GGA-PBEsol run on SrRbCsH4 in Cmcm, No. 63 finished: calculated smallest direct gap = 2.698 eV
r²SCAN+rVV10 run on SiGeS4 in P-3m1, No. 164 finished: calculated smallest direct gap = 1.425 eV